First-principles data

Crystal, System, Theory, Remark, Result
Σ3 [1-10] (33-2)_1/(-1 -1 14)_2 asymmetric tilt boundary in a bcc Ta bicrystal, -, r²SCAN, not checked against measurements, W_sep 4.90 J/m²
the fcc Rh(111) / 3.6 N atoms per nm² / fcc Rh(111) junction, "listed from the bottom up, close-packed rows parallel, the two leads aligned", RPBE, the same calculation in r2SCAN missed its lab check; an idealized interface, "W_sep,min 2.44 J/m²"
the (31-42) twin boundary in WC-type TaN, -, GGA-PBEsol, not checked against measurements; a lower structure may exist; may not be converged; the cut leaves faces that lie above the crystal's plain ones, W_sep 4.06 J/m²
the fcc Cu(111) / 14.9 O atoms per nm² / hcp Ru(0001) junction, "listed from the bottom up, matched at 13:12 surface cells, strained by up to 1.4%, each crystal's close-packed rows turned from the last one's by 16°", GGA-PBEsol, the same calculation in r2SCAN missed its lab check; an idealized interface, "W_sep,min 0.80 J/m²"
Σ77 (8-23)[11-2] symmetric tilt grain boundary in fcc Al, -, RPBE, not checked against measurements, W_sep 1.38 J/m²
metal-to-metal interface of bcc W(001) with an interfacial Cl dose of 8.3 × 10¹⁴ at/cm², "listed from the bottom up, close-packed rows parallel", r²SCAN, this method missed its lab check; an idealized interface; the parted faces rebuild; it has moments that may be an artifact, "W_sep,min 1.44 J/m²"
Σ53 (6-41)[11-2] symmetric tilt grain boundary in CsCl-type RuAl, -, GGA-PBEsol, not checked against measurements, W_sep 3.87 J/m²
two MnP-type PtSi(010) electrodes joined by 7.5 Cl atoms per nm², "listed from the bottom up, close-packed rows parallel", RPBE, the same calculation in r2SCAN missed its lab check; an idealized interface; the parted faces rebuild; a small or negative work is unsure; a lower structure may exist, "W_sep,min 0.03 J/m²"